Mo(110), with half a layer of O in threefold hollows (2×1), surface Mo atom (bonded to O and 10 Mo, and to N of the adsorbate; 0.9 Å below the adsorbate-free surface's top heavy atom) beside the adsorbed product of the step SiH3(NiPr2) → SiH3* + NiPr2*, coverage 0.89 per nm²
functional: r2SCAN on r2SCAN+rVV10 geometries
remark: the product may have lower forms
ground-state q_Bader(Mo): 0.68 e
Bader charge on Mo in the core-hole state, including the charge of the hole: 0.24 e